Computed values

Crystal; Symmetry; Case; Theory; Remark; Result
single Cu-for-Si substitution in the surface plane of TiSi(210) with mixed Si/Ti termination; -; cell axes ordered b < c < a; rev-vdW-DF2; -; "vertical position of Cu above the clean surface's outermost atoms -0.06 angstrom; off-center displacement of Cu 0.06 angstrom; distance from the copper atom to its nearest silicon neighbor 2.35 angstrom; distance from the copper atom to its nearest titanium neighbor 2.58 angstrom; net charge on copper (Bader partitioning) -0.90 e; maximum relaxation distance of any host atom 0.06 angstrom"
Al(C₂H₅)₃* dissociation into Al(C₂H₅)₂* and C₂H₅* on the Al/Ru-terminated RuAl(110) surface; -; -; rev-vdW-DF2; this method missed its lab check; "activation energy from the adsorbed reactant 0.34 eV; transition-state energy relative to the gas-phase reactant -2.04 eV"
aluminium nitride (AlN); -; substitutional boron on the aluminum site complexed with a nitrogen interstitial (B_Al–Nᵢ), charge +1, spin 1, about Cs symmetry, nucleus: N with 1 B at 1.61 Å and 3 Al at 1.90 to 1.96 Å, 2.45 Å from the atom with the most spin, mean of 2 alike; DD-PBE0 on HSE06 geometries; the ground state is unsure; "¹⁴N isotropic hyperfine coupling constant 4.78 MHz; dipolar hyperfine coupling T of ¹⁴N (A∥ = A_iso + 2T) 1.23 MHz; C_Q(¹⁴N) 1.41 MHz; N↑ − N↓ in the atom's Voronoi cell 0.041 electrons"
In-site vacancy near the interface of Al₂O₃ atop In-terminated InP(001); -; 1.2 Å into the InP from interface 1, the upper cation-terminated (001) face of InP against Al₂O₃, site bonded to 2 O + 2 P; TASK; "one site in one model; a metastable level in HSE06; the defect moves or rebonds away from this site; the same calculation in HSE06 missed its lab check"; 0/-1 CTL relative to the InP VBM 0.53 eV
diamond (carbon); -; substitutional boron complexed with substitutional tin (B_C–Sn_C), charge 0, spin 1/2, about C3v symmetry, nucleus: C with 4 C at 1.51 to 1.56 Å, 4.37 Å from the atom with the most spin, mean of 3 alike; DD-PBE0 on HSE06 geometries; -; "¹³C Fermi contact term a 3.84 MHz; axial component b of the carbon-13 hyperfine tensor (A∥ = a + 2b) 1.60 MHz; N↑ − N↓ in the atom's Voronoi cell 0.011 electrons"
a free-standing (110) film of 6 cation layers cut from non-polar orthorhombic (Pbcn) ZrO2; -; indexed on a 5.0 × 5.6 × 5.2 Å cell, bare, held to its symmetry; one-shot HSE06 on r2SCAN+rVV10 orbitals and geometries; "not checked against measurements; the Pbcn crystal isn't quite a minimum; keeps its phase only while its symmetry is held; the k-mesh can miss a band edge"; χ (bulk CBM, two-surface average) 0.99 eV
amorphous indium gallium zinc oxide with an atomic ratio of In:Ga:Zn = 3:1:1; -; "O atom (bonded to 3 In and 1 Zn; 2.59 Å from the defect) at an O vacancy holding one H (charge -1; as H on metal; the missing O was bonded to 2 In, 1 Ga and 1 Zn; nearest metals Zn at 2.0 Å, Ga at 2.1 Å, In at 2.3 Å, In at 2.5 Å and In at 3.2 Å)"; HSE06 on r2SCAN geometries; "such values missed their lab check; a learned potential made the glass; it may ionize in a larger cell; metals trap two of the electrons, and in HSE06 such forms are almost never as stable as charge +1"; NQCC C_Q for ¹⁷O 2.39 MHz
gas-phase ligand-exchange reaction MoO₂Cl₂ + SiF₄ → MoO₂ClF + SiClF₃; -; -; PW6B95-D3(BJ)//ωB97X-D3(BJ); not checked against measurements; singlet TS enthalpy relative to isolated reactants (T = 298 K) 99.4 kJ mol⁻¹
amorphous indium gallium zinc oxide with an atomic ratio of In:Ga:Zn = 2:3:1; -; "Ga atom (bonded to 5 O; 2.82 Å from the defect) at an O vacancy with one H 2.9 Å away (charge -1; as H on metal; the missing O was bonded to 1 In and 2 Ga; the metals nearest to the vacant site are Ga at 1.4 Å, Ga at 1.6 Å, In at 2.2 Å, Ga at 2.8 Å and Ga at 3.5 Å)"; r2SCAN; "not checked against measurements; a learned potential made the glass; metals trap two of the electrons, and in HSE06 such forms are almost never as stable as charge +1; without the cell's charged background, about 0.2 eV higher per unit of positive charge; with the core hole its sign may differ"; "Ga 1s XPS binding energy shift (initial-state approximation) referenced to the mean of all Ga sites in the defect-free film -0.14 eV; Ga 1s binding energy shift without final-state effects, relative to the same atom in the absence of the defect -0.16 eV"
amorphous Ga-Zn-O with Ga:Zn = 1:2; -; "H atom (neighbours Zn at 1.64 Å (which has 2 O), Zn at 1.82 Å (3 O); nearest O at 2.62 and 2.69 Å) at an O vacancy holding one H (charge 0; as H on metal; the missing O was bonded to 4 Zn; nearest metals Zn at 1.5 Å, Zn at 1.6 Å, Zn at 1.8 Å, Zn at 2.4 Å and Zn at 3.5 Å)"; r2SCAN; "a learned potential made the glass; this form is never the stable one in HSE06"; s-projected atomic spin population (PAW sphere) 0.073 electrons
hydroxylated α-cristobalite SiO₂(101) with 4.9 single silanols per nm²; -; "reaction O-ZnCl* + H → O-Zn* + HCl (ligand's removal by a hydrogen atom; following O-H* + ZnCl2 → O-ZnCl* + HCl; the grafted Zn is bonded to one O and one OH of the surface), cell cross-section 1.63 nm² parallel to the surface"; ωB97M-V//r2SCAN+rVV10; not checked against measurements; "energy of reaction between isolated reactants and isolated products 0.33 eV; E_rxn with the gaseous product still adsorbed, relative to the separated reactants -0.15 eV; product desorption energy 0.48 eV"
cubic yttrium sesquioxide; -; substitutional germanium on the yttrium site complexed with substitutional silicon on the yttrium site (Ge_Y–Si_Y), charge +2, on the Y site with 6 O at 2.25 to 2.33 Å, atom: O with 1 Ge at 1.78 Å and 2 Y at 2.36 to 2.39 Å, 1.8 Å from the defect; HSE06 ΔSCF on r2SCAN geometries; such values missed their lab check; ΔE_B(O 1s) relative to the perfect crystal 1.13 eV
beta-trisilicon tetranitride; P6₃/m, no. 176; substitutional carbon on the silicon site complexed with a nitrogen monovacancy (C_Si–V_N), N site, CN = 3 (Si), d_avg = 1.73 Å, M = 0 μB (q = +3), 1 μB (q = +2); HSE06; one charge is never the lowest (negative U); "generalised configuration coordinate offset ΔQ between the +3 and +2 charge states 4.23 amu^½ Å; maximum ionic displacement between the +3 and +2 charge states 0.54 angstrom"
interstitial O near the interface of amorphous SiO2 on amorphous InGaZnO4 (model 2); -; 0.4 Å into the amorphous SiO2 from interface 2, bonded to 2 O at charge +2, bonded to 1 Si + 2 Zn at charge -2; HSE06; one site in one model; "total spin magnetization in charge state 0 0.00 Bohr magnetons; minimum bond length at the O atom (O–O bond), charge state 0 1.455 angstrom; partial charge of the oxygen atom from intrinsic atomic orbitals, charge state 0 -0.61 e"
N substituting for O, with H added, near the a-Al₂O₃/a-InGa₃Zn₂O₈ interface; -; d_int = 0.2 Å (in a-InGa₃Zn₂O₈, from interface #1); HSE06; "one site in one model; a metastable level; the glass itself may hold the carrier; the passivant doesn't stay bonded at the defect; includes a wider rearrangement of the stack; its depth differs with its charge; this method missed its lab check"; E(+2/+1) − E_V, with E_V of amorphous InGa₃Zn₂O₈ 2.14 eV
cubic copper (Cu); Fm3̄m, no. 225; randomly placed Pt atoms on Cu sites, mean over directions with stationary atoms, 12.0 defects for every 100 sites of the host lattice; PBEsol + Kubo-Greenwood; spin-orbit coupling, which is left out, would probably raise it; "ρ_res 17.2 uOhm cm; residual resistivity per unit defect concentration 1.4 μΩ cm per % of sites"
amorphous indium gallium zinc oxide with an atomic ratio of In:Ga:Zn = 3:2:1; -; "Zn atom (bonded to 4 O; 3.68 Å from the defect) at an O vacancy with one H 6.8 Å away (charge +1; as H on metal; the missing O was bonded to 2 In, 1 Ga and 1 Zn; the metals nearest to the vacant site are Zn at 1.9 Å, In at 1.9 Å, Ga at 2.3 Å, In at 2.5 Å and In at 3.4 Å)"; r2SCAN; "not checked against measurements; a learned potential made the glass; includes a lasting rearrangement of the glass; without the cell's charged background, about 0.2 eV higher per unit of positive charge; with the core hole its sign may differ"; "Zn 1s XPS binding energy shift (initial-state approximation) referenced to the mean of all Zn sites in the defect-free film 0.18 eV; Zn 1s binding energy shift without final-state effects, relative to the same atom in the absence of the defect 0.43 eV"
clean Ru(0001) surface; -; "band of the C-C stretch of CH bonded to two C and Ru (mixed with the C-C stretch of CH bonded to two C; the lower in wavenumber of 2 such; one mode per cell) at the reacting site before the step C5H5* + H* → CpH (earlier: CpH dissociates at a bond to H), cell covering 1.0 square nanometres"; rev-vdW-DF2; not checked against measurements; per-cell infrared absorption intensity for light polarized normal to the surface 1.9 km/mol
bare (101) surface of anatase TiO₂; -; "surface Ti atom (bonded to 5 O, and to O of the adsorbate; 0.7 Å below the adsorbate-free surface's top heavy atom) beside intact adsorbed iPrOH, θ = 0.86 nm⁻²"; r2SCAN ΔSCF on r2SCAN+rVV10 geometries; less sure for a transition metal in a compound; "Ti 2p3/2 CLS relative to the substrate component 0.04 eV; initial-state contribution to the Ti 2p3/2 core-level shift relative to the substrate peak -0.15 eV; final-state (screening) contribution to the Ti 2p3/2 binding energy shift from the substrate line 0.19 eV"
zinc-blende boron nitride; -; substitutional carbon on the nitrogen site complexed with substitutional carbon on the nitrogen site (C_N–C_N), minimum-energy configuration at every charge state; r2SCAN; "one charge would lose its carrier to a band; not checked against measurements"; "(+/0) thermodynamic transition level above the valence band edge -0.21 eV; pressure derivative of the (+1/0) level position above the valence-band maximum -3 meV/GPa; pressure coefficient of E_C − ε(+1/0) 6 meV/GPa"
gas-phase protolysis Ir(acac)(CO)2 + (CH3)2NNH2 → Ir(CH3N(CH3)NH)(CO)2 + Hacac; -; Hacac: acetylacetone (enol), acac: acetylacetonate; transition-state theory with Eckart tunneling on ωB97M-V//ωB97X-D3(BJ); this method missed its lab check on rates; "log10 of the bimolecular rate constant in cm³/(molecule·s) at 100 °C (high-pressure limit) -24.1; log10 of the bimolecular rate constant in cm³/(molecule·s) at 200 °C (high-pressure limit) -22.4; log10 of the bimolecular rate constant in cm³/(molecule·s) at 300 °C (high-pressure limit) -21.2; log10 of the bimolecular rate constant in cm³/(molecule·s) at 400 °C (high-pressure limit) -20.4"
RhCl(CO)₂* → Rh(CO)₂* + Cl* step on RhSi(011) with Si termination, MnP prototype, axes b < a < c, and 12.6 H per nm² preadsorbed; -; 1.58 nm² of surface per periodic cell; rev-vdW-DF2; "this method missed its lab check on clean surfaces' barriers; the layer rearranges into a higher form than its reference, and a lower one may exist; it may split as it lands"; activation energy from the adsorbed reactant 0.36 eV
cubic cadmium monosulfide (CdS); F4̄3m, no. 216; under [111] uniaxial tensile stress; r2SCAN; on a k-mesh that may miss the band edges; "computed band gap at 12.5% tensile strain 0.90 eV; computed band gap at 15% tensile strain 0.78 eV; computed band gap at 16.7% tensile strain 0.75 eV; computed band gap at 17.5% tensile strain 0.76 eV; computed band gap at 18.1% tensile strain 0.78 eV; computed band gap at 18.8% tensile strain 0.82 eV"
amorphous In-Zn-O with In:Zn = 1:2; -; "Zn atom (bonded to 4 O; to 5 O without the defect; 3.73 Å from the defect) at an O vacancy (charge 0; the missing O was bonded to 3 In and 2 Zn; nearest metals Zn at 1.6 Å, In at 1.9 Å, In at 2.4 Å, Zn at 2.4 Å and In at 2.7 Å)"; LAK on r2SCAN geometries; "such values missed their lab check; a learned potential made the glass; includes a lasting rearrangement of the glass"; QCC C_Q for Zn-67 15.6 MHz